1. A15 Cr3Ga: revTPSS magnetic moment per atom 0.00 Bohr magnetons per atom
2. L21 Ru2VSi: revPBE (remark: in its own antiferromagnetic order) magnetic moment per atom 0.00 Bohr magnetons per atom